RPBE//r2SCAN+rVV10 predicts that the reaction 1/2 F2(g) → F(surface) on W(110), with half a layer of O in threefold hollows (2×1), after adsorbing 10.6 F per nm² (1.13 nm² cell) (remark: r2SCAN+rVV10 missed its lab check; a rebuilt layer, which a real surface needn't reach) has a mean reaction energy (from zero up to this coverage) of -3.18 eV and a mean reaction energy (from 7.1 per nm² up to this coverage) of -3.14 eV.

r2SCAN+rVV10 predicts that the reaction O(surface) + 2 HF(g) → 2 F(surface) + H2O(g) on fluorinated anatase TiO2(001) (4.7 nm⁻² terminal F) after O→F exchange of 1.6 O nm⁻², 2 F per O (1.28 nm² surface cell) (remark: not checked against measurements; a rebuilt layer, which a real surface needn't reach) has a mean reaction energy (from zero up to this coverage) of -1.55 eV and a mean reaction energy (from 0.8 per nm² up to this coverage) of -1.53 eV.

RPBE//r2SCAN+rVV10 predicts that the reaction HCl(g) → HCl(surface, split or whole) on mono-H-terminated Ge(100)-(2×1) (one H bonded to each dimer atom) following adsorption of 0.8 HCl per nm² (1.28 nm² surface cell) (remark: r2SCAN+rVV10 missed its lab check on metals; a rebuilt layer, which a real surface needn't reach) has a mean reaction energy (from zero up to this coverage) of -0.22 eV.

RPBE//r2SCAN+rVV10 predicts that the reaction H(surface) + HF(g) → F(surface) + H2(g) on diamond(100)-(2×1), with one H on each dimer atom, after replacing 4.0 H per nm² by F (1.01 nm² surface cell) (remark: r2SCAN+rVV10 missed its lab check on metals) has a mean reaction energy (from zero up to this coverage) of 0.85 eV and a mean reaction energy (from 1.0 per nm² up to this coverage) of 0.85 eV.

RPBE//r2SCAN+rVV10 predicts that the reaction H2S(g) → S(surface) + H2(g) on initially bare ZrN(100), after adsorbing 1.2 S per nm² (0.84 nm² cell) (remark: not checked against measurements) has a mean reaction energy (from zero up to this coverage) of -1.19 eV.

RPBE//r2SCAN+rVV10 gives the reaction HCl(g) → HCl(surface, split or whole) on HCl-covered Si(111)-(2×2) adatom–rest-atom reconstruction (5.9 HCl per nm², starting from the bare surface) (1.53 nm² surface cell) (remark: r2SCAN+rVV10 missed its lab check on metals; a rebuilt layer, which a real surface needn't reach) a mean reaction energy (from zero up to this coverage) of -1.74 eV and a mean reaction energy (from 3.9 per nm² up to this coverage) of -1.02 eV.

RPBE//r2SCAN+rVV10 predicts that the reaction Br(g) → Br(surface) on Br-covered Mo(211) at a coverage of 12.4 Br atoms/nm², starting from the clean surface (0.97 nm² surface cell) (remark: r2SCAN+rVV10 missed its lab check; a rebuilt layer, which a real surface needn't reach; r2SCAN+rVV10's magnetism here may be an artefact) has a mean reaction energy (from zero up to this coverage) of -2.52 eV.

HSE06//r2SCAN+rVV10 predicts that the reaction O(surface) + 2 HCl(g) → 2 Cl(surface) + H2O(g) on initially bare α-MoO3(010), after replacing 5.4 O per nm² by 2 Cl each (1.29 nm² cell) (remark: not checked against measurements; a rebuilt layer, which a real surface needn't reach; the slab may be too thin) has a mean reaction energy (from zero up to this coverage) of -0.07 eV and a mean reaction energy (from 3.1 per nm² up to this coverage) of -0.19 eV.